Simulation summary

Q: What does PBEsol+D3(BJ)-ATM give for a Ga(Mg) center (7-fold site) in trigonal trimagnesium diantimonide (1 in 27) (remark: doubtful)?
A: The substitution energy E_sub is 0.85 eV.

Task: estimate the r²SCAN result for a (010) slab of aluminium selenide (Al2Se3) [Cc] (6.7 Å film).
Answer: mean NN distance 2.386 Å, extent of the slab's atomic coordinates along the surface normal 4.134 Å and shortest interatomic contact 2.359 Å